DFT results

Crystal, System, Method, Remark, Result
hydroxylated (101) face of α-cristobalite SiO2 with 4.9 OH nm⁻² present as single silanols, "band of the O-H stretch of hydrogen-bonded OH bonded to Si (one mode per cell) at the reacting site after the step O-Hf(C5H5)(OH)2* + H2O → O-Hf(OH)3* + CpH (earlier: HfCp(NMe2)3 binds at O-H and loses NMe2 as HNMe2, then H2O replaces the grafted group's NMe2 with OH, releasing HNMe2 (twice)), cell area 1.6 nm²", r2SCAN+rVV10, the product may have lower forms, average bond length for the stretching mode 0.994 Å; axial component of the bond's Cartesian interatomic force constant 34.9 eV/Å²; d(H···O) 1.66 Å
β-Si3N4(0001) with 6.0 NH2/nm² and 6.0 NH/nm², "band of the symmetric N-H stretch of weakly hydrogen-bonded NH2 bonded to Si (one mode per cell) at the reacting site after the step N-H* + N-HfCl3* → (N)2HfCl2* + HCl (earlier: HfCl4 binds at N-H and loses Cl as HCl), cell area 1.5 nm²", PBEsol, another conformer than in r2SCAN+rVV10; the product may have lower forms, average bond length for the stretching mode 1.017 Å
bare p(2x2) Si(100) slab with buckled Si–Si dimers, "band of the C-C stretch of CH3 bonded to C (mixed with the N-C stretch of CH2 bonded to C and N; N-C stretch of CH3 bonded to N; the 2nd highest in wavenumber of 3 such; one mode per cell) at the reacting site after the step Hf(NEtMe)4 → Hf(NEtMe)3* + NEtMe*, cell area 1.2 nm²", PBEsol, the product may have lower forms, average bond length for the stretching mode 1.519 Å
a-InGaZnO4 with 6.9 surface OH sites per nm², "band of the Si-O stretch of O bonded to Ga and Si (mixed with the Ga-O stretch of O bonded to Ga and Si; one mode per cell) at the reacting site after the step O-H* + SiMe3(NMe2) → O-SiMe3* + HNMe2, cell area 1.2 nm²", PBEsol, "one small patch, and a learned potential made the glass; the product may have lower forms", average bond length for the stretching mode 1.646 Å